Simulation summary

When La3SnO6 [R-3] is calculated with r²SCAN, the single-particle level of the hole polaron measured from the VBM is 2.50 eV and the self-trapping energy EST of a hole is 1.431 eV.
We ran DD-r2SCANH with spin-orbit coupling on ordered Hg0.5Cd0.25Zn0.25S [I-42m] and found that its computed bandgap energy is 1.57 eV.
We ran r2SCAN+rVV10 on Sc2CBi [P63/mmc] and found that its rigidity modulus is 57 GPa and its modulus of elasticity is 144 GPa.
We ran r²SCAN on the (10-10) surface of Zr5SiSb3 [P63/mcm] and found that its surface energy σ is 1.19 J/m².
We ran r²SCAN on the (105) surface of Mg6AuIn3 [P4/mmm] and found that its surface energy σ is 0.57 J/m².
We ran r²SCAN on Na9ScMo6O24 [R-3] and found that its magnetic moment is 0.00 μ_B/atom.
We ran the study of a defect (r2SCAN, against HSE06's band edges) on Pb on the Y site in M'-type YTaO4 and found that its energy of formation of the defect with the Fermi energy at the gap centre, in the growth limit that favours it is 0.89 eV.
When Cr3Ir7(100) surface [Amm2] is calculated with r²SCAN, the surface energy σ is 2.48 J/m².